Simulation summary

rev-vdW-DF2 predicts that RhF adsorbed on Rh(111) precovered with 11.9 Zn per nm² (1.01 nm² cell) has a nearest surface Zn distance from adsorbate Rh of 2.58 Å, a shortest Rh-Rh bond length at the adsorbate/surface interface of 2.65 Å, a nearest surface Zn distance from adsorbate F of 1.97 Å and an intramolecular Rh–F bond length of the adsorbed species of 2.16 Å.